{"formula": "α-Al2O3", "case": "C_O defect, net magnetization 1 μB (q = +3), 0 μB (q = +2)", "xc": "DFT-r2SCAN", "remark": "it has rearranged away from the named sites; this method missed its lab check", "E(3+/2+) - E_VBM [eV]": 1.54, "E_CBM - E(3+/2+) [eV]": 5.61}
{"formula": "B on Si's site with added H near the interface of SiO2 on Si(001)", "case": "7.8 Å into the Si from interface 1", "xc": "TASK", "remark": "one site in one model; one charge is only metastable; the same calculation in HSE06 missed its lab check", "E(0/-1) − E_V, with E_V of Si [eV]": 1.20}
{"formula": "unsupported 6-cation-layer HfO2 (101) slab cleaved from the tetragonal P42/nmc phase", "case": "indexed on a 3.6 × 3.6 × 5.2 Å cell, with 2 H2O taken up on each face, doped with 2 Gd for Hf and 1 O vacancy per 45 Å² cell, dopants in the outermost cation layer at the face with the lower vacuum level before doping", "xc": "r²SCAN+rVV10", "remark": "not checked against measurements; includes the doped film's leaving its phase; sensitive to the arrangement of H", "vacuum-level offset relative to its undoped value (high-E_vac face minus low-E_vac face, labelled prior to doping) [eV]": 3.19}
{"formula": "diamond-cubic Ge", "sg": "Fd-3m", "case": "(As_Ge–V_Ge) defect complex, at the measured lattice, charge 0, spin 1/2, about Cs symmetry, nucleus: As with 3 Ge at 2.48 Å, part of the defect, 3.62 Å from the atom with the most spin", "xc": "r²SCAN on HSE06 geometries", "remark": "probably depends on the cell's size; sensitive to the k-mesh; rough, as it's sensitive to the k-mesh; the isotropic part lacks core polarization; in a test radical the isotropic part was over 25% off the all-electron value", "isotropic hyperfine coupling to arsenic-75 [MHz]": 13.0, "axial hyperfine interaction parameter b for ⁷⁵As (where A∥ = a + 2b) [MHz]": -0.91}
{"formula": "the aqueous conversion of [Co(C4H5NO4)(H2O)3] (octahedral, quartet, ligand bound by 1 amine N and 2 carboxyl O) to [Co(C4H5NO4)(H2O)2] (square pyramidal, quartet, ligand bound by 1 amine N and 2 carboxyl O)", "case": "balanced by liquid water; ligand, in any protonation state: L-aspartate", "xc": "ωB97M-V/SMD//B3LYP-D4 with no outer waters", "remark": "not checked against measurements", "Gibbs energy change under standard-state conditions at 25 °C [kJ mol⁻¹]": 19.4}
{"formula": "amorphous indium-zinc oxide (1:1 In:Zn)", "case": "O atom (bonded to 2 In and 2 Zn; 2.95 Å from the defect) at an O vacancy holding one H (charge +1; as H on metal; the missing O was bonded to 1 In and 2 Zn; nearest metals Zn at 1.7 Å, Zn at 1.9 Å, In at 2.2 Å, Zn at 3.3 Å and Zn at 3.5 Å)", "xc": "DFT-r2SCAN", "remark": "not checked against measurements; a learned potential made the glass; without the cell's charged background, about 0.2 eV higher per unit of positive charge; with the core hole its sign may differ", "initial-state O 1s core-level binding energy shift relative to the O average in the defect-free film [eV]": 0.39, "initial-state ΔBE(O 1s) vs. the same atom without the defect [eV]": 0.19}
{"formula": "bare Ta(110)", "case": "reaction NH2* → NH* + H* (ligand's decomposition on a metal; following NH3 → NH2* + H), 1.23 nm² cell", "xc": "RPBE//r²SCAN+rVV10", "remark": "not checked against measurements", "reaction energy [eV]": -1.52, "reaction energy into the product at the optimal site identified [eV]": -1.68}
{"formula": "inward diffusion of O at the Si-terminated NbSi2(10-12) surface", "case": "the most weakly bound atom of an adsorbed layer of 9.8 O atoms/nm² (10 per cell), with the others left on the surface, from its most stable site on the surface to that up to 2.15 Å deep", "xc": "r²SCAN+rVV10 + harmonic transition-state theory on rescaled rev-vdW-DF2 geometries and vibrations", "remark": "not checked against measurements; the layer reconstructs the surface, and other reconstructions may be lower; metastable, as a structure with one of the layer's atoms under the surface lies lower; the saddle leads to a state with another adatom moved", "log10 k (k in s⁻¹) at 200 °C": -11.5, "log10 k (k in s⁻¹) at 300 °C": -7.2, "log10 k (k in s⁻¹) at 400 °C": -4.2}
{"formula": "ZnEt2 adsorbed on bare NiO(100)", "case": "coverage 0.73 per nm², intact", "xc": "r²SCAN+rVV10", "remark": "no Hubbard U", "shortest Zn-Ni bond length between adsorbate and surface [Å]": 2.48, "largest change in zinc-carbon bond length on adsorption [Å]": 0.049}
{"formula": "cubic Y2O3", "sg": "Ia-3", "case": "vanadium at the yttrium position, 6-coordinate Y site, mean Y–O bond length 2.28 Å, spin-only moments 1 μB (charge +3) and 0 μB (charge +2)", "xc": "DFT-r2SCAN", "remark": "one charge would lose its carrier to a band", "generalized coordinate change ΔQ, charge states +3/+2 [amu^½ Å]": 3.12, "max. atomic displacement, +3/+2 [Å]": 0.39}
{"formula": "product complex of the gas-phase ligand exchange Ni(tmeda)Cl2 + Al(C2H5)3 → Ni(tmeda)(C2H5)Cl + Al(C2H5)2Cl", "case": "triplet; tmeda: tetramethylethylenediamine", "xc": "r²SCAN-D4//ωB97X-D3(BJ)", "remark": "not checked against measurements", "relative enthalpy at 298 K (vs. separated reactants) [kJ mol⁻¹]": -117.8}
{"formula": "aqueous cleavage of the Si-O bond of Si(CH3)2-O in the ring Si(CH3)2O(SiH2O)3 (a cluster model of a low-k organosilicate) by OH⁻", "case": "microsolvated by 3 extra waters, 1 mol/L etchant, associative route", "xc": "ωB97M-V/SMD//B3LYP-D4", "remark": "this method missed its lab check", "Gibbs free energy of association of the separated reactants into the reactant complex at 25 °C [kJ mol⁻¹]": 34.8, "ΔG of TS1 for Si-O bond formation at 25 °C with respect to the separate reactants [kJ mol⁻¹]": 67.1, "G(adduct intermediate) − G(separated reactants) at 25 °C [kJ mol⁻¹]": 42.6, "free energy of the second transition state (Si–O bond breaking) relative to the isolated reactants at 25 °C [kJ mol⁻¹]": 50.4, "G(product complex) − G(separated reactants) at 25 °C [kJ mol⁻¹]": -6.5}
{"formula": "amorphous In-Zn oxide (In:Zn = 2:1)", "case": "O atom (bonded to 4 Zn; 3.96 Å from the defect) at interstitial H (charge +1; as a hydroxyl; nearest metals Zn at 2.4 Å, In at 2.6 Å, In at 2.7 Å, In at 2.7 Å and Zn at 3.0 Å)", "xc": "HSE06 on r²SCAN geometries", "remark": "such values missed their lab check; a learned potential made the glass; includes a lasting rearrangement of the glass", "¹⁷O quadrupole coupling C_Q (eQV_zz/h) [MHz]": 3.39}
{"formula": "CH2CHC* → CHCHC* + H* on Rh(100)", "xc": "optB88-vdW//rev-vdW-DF2", "remark": "the same calculation in rev-vdW-DF2 missed its lab check", "energy barrier for the surface reaction from the adsorbed initial state [eV]": 0.77}
{"formula": "amorphous HfO2 bearing 6.7 OH groups per square nanometer", "case": "C atom (in a molecule with no bond to the surface; bonded to O and Mo; one of 6 alike) of intact adsorbed Mo(CO)6, areal coverage of 0.84 per square nanometer", "xc": "PBEsol ΔSCF on r²SCAN+rVV10 geometries", "remark": "not checked against measurements; one small patch, and a learned potential made the glass; less sure, as electrons probably drifted into a level that the hole pulls down", "C 1s CLS relative to the C bonded to O and Mo in gas-phase molybdenum hexacarbonyl [eV]": -0.92}
{"formula": "a-SiO2 surface, OH coverage 4.1 nm⁻²", "case": "etch step (*O)2Si(OH)2 + HF(g) + H2O(g) → (*O)SiF(OH)2 + *OH + H2O(g) (HF breaking the Si-O back bond, with H2O as the proton's relay), Si site with initial Si–O bond lengths of 1.60, 1.63, 1.64 and 1.64 Å, cell area 1.45 nm²", "xc": "HSE06-D3(BJ)//r²SCAN+rVV10", "remark": "r2SCAN+rVV10 missed its lab check on barriers; a better way to the gas may need less; one patch of a glass that a learned potential made; one site of one small amorphous model; the surface is metastable, as it has a lower form", "maximum energy climb along the path through desorption, from any state to a later one [eV]": 1.00}